Computed values

compound, symmetry, method, bulk modulus B_0 [GPa]
CaCd2, "Imma, no. 74", r²SCAN, 42
C14H18N2O, "P-1, no. 2", r2SCAN+rVV10, 12
Sc2ZrN2, "Immm, no. 71", r²SCAN, 163
Nb5Pt3, Cmmm, r²SCAN, 222
Zr3ZnGa3, "C2/m, no. 12", r²SCAN, 122
LaZrGe3, P63/mmc, r²SCAN, 94
Y2CuAuAl6, "P4mm, no. 99", r²SCAN, 96
Cu3Au-type Pt3Pb, -, r²SCAN, 192
YPdP, "Pnma, no. 62", r²SCAN, 123
SrMg6Zn2, "P4/mmm, no. 123", r²SCAN, 40
K3SmSi2O7, "P63/mcm, no. 193", r²SCAN, 90
Nb5GaP2, "I4/mcm, no. 140", r²SCAN, 195